Simulation summary

Q: What does r²SCAN+rVV10 give for trigonal Cs3K(TeO3)2 (space group P321)?
A: The DOS effective mass of electrons mde is 2.76 m₀, the m*_DOS,h is 5.85 m₀, the minimum interband spacing to the next-higher band over near-edge electron states is 0.57 eV, the m*e along the lightest axis is 1.42 m₀, the maximum directional electron effective mass is 4.68 m₀ and the energy separation between the CBM and the opposite-spin conduction band edge is 0.00 eV.

Task: estimate the r²SCAN+rVV10 result for AlGeO2(AsO4) (space group P1).
Answer: DOS effective mass of electrons mde 0.48 m₀, m*_DOS,h 8.51 m₀, minimum interband spacing to the next-higher band over near-edge electron states 3.43 eV, m*e along the lightest axis 0.46 m₀, maximum directional electron effective mass 0.56 m₀ and energy separation between the CBM and the opposite-spin conduction band edge 0.00 eV

Q: What does r²SCAN+rVV10, without spin-orbit coupling, at 300 K give for tetragonal MgZn2Be3Te6 (space group I-42d)?
A: The DOS effective mass of electrons mde is 0.97 m₀ and the m*_DOS,h is 1.48 m₀.

Q: What does r²SCAN+rVV10 give for rhombohedral TlIn3(BO3)4 (space group R-3c)?
A: The DOS effective mass of electrons mde is 0.51 m₀, the m*_DOS,h is 4.82 m₀, the minimum interband spacing to the next-higher band over near-edge electron states is 1.42 eV, the m*e along the lightest axis is 0.43 m₀, the maximum directional electron effective mass is 0.79 m₀ and the energy separation between the CBM and the opposite-spin conduction band edge is 0.00 eV.

Q: What does a calculation of effective masses (r²SCAN on HSE06's structure, without spin-orbit coupling) give for hexagonal MgBe3S4 (space group P6_3mc)?
A: The DOS effective mass of electrons mde is 0.80 m₀, the m*_DOS,h is 2.38 m₀, the average hole effective mass is 1.45 m₀, the minimum interband spacing to the next-higher band over near-edge electron states is 1.01 eV, the m*e along the lightest axis is 0.35 m₀ and the maximum directional electron effective mass is 0.60 m₀.

Q: What does r²SCAN+rVV10 give for monoclinic GeAs2O7 (space group P2_1)?
A: The DOS effective mass of electrons mde is 0.43 m₀, the m*_DOS,h is 9.80 m₀, the minimum interband spacing to the next-higher band over near-edge electron states is 1.97 eV, the m*e along the lightest axis is 0.40 m₀, the maximum directional electron effective mass is 0.46 m₀ and the energy separation between the CBM and the opposite-spin conduction band edge is 0.00 eV.

Task: estimate the DFT-r2SCAN result for rhombohedral LuCuO2 (space group R-3m).
Answer: DOS effective mass of electrons mde 0.71 m₀, m*_DOS,h 14.41 m₀, averaged hole mass from the r2SCAN meta-GGA 2.65 m₀, minimum interband spacing to the next-higher band over near-edge electron states 2.87 eV, m*e along the lightest axis 0.48 m₀ and maximum directional electron effective mass 0.91 m₀

Task: estimate the r²SCAN+rVV10 result for alpha-quartz-type GaAsO4.
Answer: DOS effective mass of electrons mde 0.42 m₀, m*_DOS,h 26.44 m₀, minimum interband spacing to the next-higher band over near-edge electron states 1.36 eV, m*e along the lightest axis 0.39 m₀, maximum directional electron effective mass 0.44 m₀ and energy separation between the CBM and the opposite-spin conduction band edge 0.00 eV

Task: estimate the a calculation of effective masses (r²SCAN on HSE06's structure, without spin-orbit coupling) result for orthorhombic Mg3BeS4 (space group Pmn2_1).
Answer: DOS effective mass of electrons mde 0.30 m₀, m*_DOS,h 1.88 m₀, average hole effective mass 1.45 m₀, minimum interband spacing to the next-higher band over near-edge electron states 0.57 eV, m*e along the lightest axis 0.29 m₀ and maximum directional electron effective mass 0.33 m₀

Task: estimate the r²SCAN+rVV10, without spin-orbit coupling, at 300 K result for tetragonal MgCdTe2 (space group I-42d).
Answer: DOS effective mass of electrons mde 0.16 m₀ and m*_DOS,h 2.15 m₀

Task: estimate the r²SCAN+rVV10, without spin-orbit coupling, at 300 K result for cubic CaMgS2 (space group Fd-3m).
Answer: DOS effective mass of electrons mde 0.47 m₀ and m*_DOS,h 2.31 m₀

As measured, SiC (α, P63mc) has an electron mass of 0.6 m_e (averaged effective mass). As measured, SiC (α, hexagonal, P63mc) has a hole mass of 1 m_e.
Q: What does a calculation of effective masses (r²SCAN on HSE06's structure, without spin-orbit coupling) give for orthorhombic SiC (space group Aem2)?
A: The DOS effective mass of electrons mde is 0.40 m₀, the m*_DOS,h is 1.50 m₀, the average hole effective mass is 1.18 m₀, the minimum interband spacing to the next-higher band over near-edge electron states is 0.94 eV, the m*e along the lightest axis is 0.25 m₀ and the maximum directional electron effective mass is 0.58 m₀.

Task: estimate the r²SCAN+rVV10 result for monoclinic LiBiTiO4 (space group P2/c).
Answer: DOS effective mass of electrons mde 2.60 m₀, m*_DOS,h 4.57 m₀, minimum interband spacing to the next-higher band over near-edge electron states 0.00 eV, m*e along the lightest axis 0.69 m₀, energy separation between the CBM and the opposite-spin conduction band edge 0.00 eV and interband spacing to the next-higher band at the electron band edge 0.01 eV

Task: estimate the r²SCAN+rVV10 result for Cs2AgNbS4 (space group Fddd).
Answer: DOS effective mass of electrons mde 5.26 m₀, m*_DOS,h 5.35 m₀, minimum interband spacing to the next-higher band over near-edge electron states 0.00 eV, m*e along the lightest axis 2.24 m₀, maximum directional electron effective mass 6.27 m₀ and energy separation between the CBM and the opposite-spin conduction band edge 0.00 eV

Q: What does r²SCAN+rVV10 give for orthorhombic Tl2Ho5In(AsO4)8 (space group Pmm2)?
A: The DOS effective mass of electrons mde is 0.43 m₀, the m*_DOS,h is 6.92 m₀, the minimum interband spacing to the next-higher band over near-edge electron states is 0.39 eV, the m*e along the lightest axis is 0.38 m₀, the maximum directional electron effective mass is 0.49 m₀ and the energy separation between the CBM and the opposite-spin conduction band edge is 0.00 eV.

Q: What does r²SCAN, at 300 K give for TiO2 (space group Pbcn)?
A: The DOS effective mass of electrons mde is 2.24 m₀ and the m*_DOS,h is 3.88 m₀.

Q: What does DFT-r2SCAN give for tetragonal CaSnF6 (space group P4_2/m)?
A: The DOS effective mass of electrons mde is 0.71 m₀, the m*_DOS,h is 6.05 m₀, the minimum interband spacing to the next-higher band over near-edge electron states is 0.85 eV, the m*e along the lightest axis is 0.70 m₀, the maximum directional electron effective mass is 0.78 m₀ and the energy separation between the CBM and the opposite-spin conduction band edge is 0.00 eV.

Task: estimate the r²SCAN+rVV10 result for hexagonal Cd(OH)Cl (space group P6_3mc).
Answer: DOS effective mass of electrons mde 0.32 m₀, m*_DOS,h 8.54 m₀, minimum interband spacing to the next-higher band over near-edge electron states 1.97 eV, m*e along the lightest axis 0.32 m₀, maximum directional electron effective mass 0.33 m₀ and energy separation between the CBM and the opposite-spin conduction band edge 0.00 eV

Task: estimate the a calculation of effective masses (r²SCAN on HSE06's structure, without spin-orbit coupling) result for ZnAs2O4 (space group P42/mbc).
Answer: DOS effective mass of electrons mde 1.07 m₀, m*_DOS,h 3.59 m₀, average hole effective mass 1.80 m₀, minimum interband spacing to the next-higher band over near-edge electron states 0.22 eV, m*e along the lightest axis 0.76 m₀ and maximum directional electron effective mass 1.35 m₀

Task: estimate the DFT-r2SCAN result for Mg15ZnS16 (space group Im-3m).
Answer: DOS effective mass of electrons mde 0.35 m₀, m*_DOS,h 5.78 m₀, minimum interband spacing to the next-higher band over near-edge electron states 0.82 eV, m*e along the lightest axis 0.35 m₀, maximum directional electron effective mass 0.35 m₀ and energy separation between the CBM and the opposite-spin conduction band edge 0.00 eV

Task: estimate the DFT-r2SCAN result for triclinic Ca3As2S6 (space group P-1).
Answer: DOS effective mass of electrons mde 1.18 m₀, m*_DOS,h 0.84 m₀, minimum interband spacing to the next-higher band over near-edge electron states 0.35 eV, m*e along the lightest axis 0.53 m₀, maximum directional electron effective mass 5.09 m₀ and energy separation between the CBM and the opposite-spin conduction band edge 0.00 eV

Task: estimate the a calculation of effective masses (r²SCAN on HSE06's structure, without spin-orbit coupling) result for triclinic Be6Ga8AlSi6B3N24 (space group P1).
Answer: DOS effective mass of electrons mde 0.43 m₀, m*_DOS,h 2.58 m₀, average hole effective mass 2.55 m₀, minimum interband spacing to the next-higher band over near-edge electron states 0.38 eV, m*e along the lightest axis 0.41 m₀ and maximum directional electron effective mass 0.49 m₀

Q: What does r²SCAN, without spin-orbit coupling, at 300 K give for tetragonal Mg27Cd8SnTe36 (space group P-4m2)?
A: The DOS effective mass of electrons mde is 0.22 m₀ and the m*_DOS,h is 1.87 m₀.

Task: estimate the DFT-r2SCAN result for tetragonal ZnBeS2 (space group I-42d).
Answer: DOS effective mass of electrons mde 0.43 m₀, m*_DOS,h 1.40 m₀, minimum interband spacing to the next-higher band over near-edge electron states 0.58 eV, m*e along the lightest axis 0.33 m₀, maximum directional electron effective mass 0.81 m₀ and energy separation between the CBM and the opposite-spin conduction band edge 0.00 eV